Simulation summary

Q: What does DFT-r2SCAN give for Ga₅O₁₂Sc₃ [No. 230]?
A: The elastic stiffness constant C11 is 281 GPa, the elastic stiffness constant C12 is 132 GPa and the elastic stiffness constant C44 is 94.7 GPa.

Task: estimate the DFT-r2SCAN result for BaGeMg [No. 129].
Answer: elastic stiffness constant C11 80.0 GPa, elastic stiffness constant C12 10.8 GPa, elastic stiffness constant C13 21.8 GPa, elastic stiffness constant C33 51.1 GPa, elastic stiffness constant C44 20.2 GPa and elastic stiffness constant C66 37.6 GPa